Computed values

* Cd2AlBiO6 (R3): MACE-MPA-0 (machine-learned potential) lowest optical phonon at the zone centre (negative if imaginary) 100.3 cm⁻¹
* ordered In$_{0.75}$Ga$_{0.25}$P$_{0.5}$Sb$_{0.5}$ (R3m, #160), (0001)-plane biaxial strain: +2.4%: DFT (PBEsol) lowest optical phonon at the zone centre (negative if imaginary) 30.45 cm⁻¹
* L12 zirconium trialuminide, pressurized to 6 GPa: DFT (r2SCAN) lowest optical phonon at the zone centre (negative if imaginary) 237.0 cm⁻¹
* VAu$_4$ (I4/mmm, #139), +3% (001) biaxial strain, out-of-plane dimension fixed: MACE-MPA-0 (machine-learned potential) lowest optical phonon at the zone centre (negative if imaginary) 33.61 cm⁻¹
* VZn$_2$Ga (P4/mmm, #123): DFT (r2SCAN) lowest optical phonon at the zone centre (negative if imaginary) 159.6 cm⁻¹, resistivity from phonons at 300 K (in the basal plane) 8.376 μΩ cm, resistivity from phonons at 300 K (along c) 8.996 μΩ cm, electron-phonon coupling constant λ 0.109, electrons' mean free path at 300 K 20.65 nm
* NaBaAs (P63/mmc): DFT (PBEsol) lowest optical phonon at the zone centre (negative if imaginary) 68.55 cm⁻¹
* Sn$_3$TeSe$_8$ (R$\bar{3}$m, #166), applied [11$\bar{2}$0]–[0001] shear of +1.5%: r2SCAN+D3(BJ) lowest optical phonon at the zone centre (negative if imaginary) 55.75 cm⁻¹
* Ta2Nb3V (R-3m): PET-OMat-S (machine-learned potential) lowest optical phonon at the zone centre (negative if imaginary) 119.2 cm⁻¹
* wurtzite boron nitride: PBEsol+D3(BJ) lowest optical phonon at the zone centre (negative if imaginary) 469.6 cm⁻¹
* CdHOBr (P6$_3$mc, #186), (0001)-plane biaxial strain: +4.5%: DFT (PBEsol) lowest optical phonon at the zone centre (negative if imaginary) 35.70 cm⁻¹, mean electronic relative permittivity 4.441, long-wavelength refractive index (mean over directions) 2.107, birefringence (extraordinary less ordinary index) -0.057
* ZrSeTe (C2/m, #12), +1.6% uniaxial deformation along [100]: r2SCAN+rVV10 lowest optical phonon at the zone centre (negative if imaginary) 64.47 cm⁻¹
* CsNaPdH$_2$ (R3m, #160): N12 lowest optical phonon at the zone centre (negative if imaginary) -77.10 cm⁻¹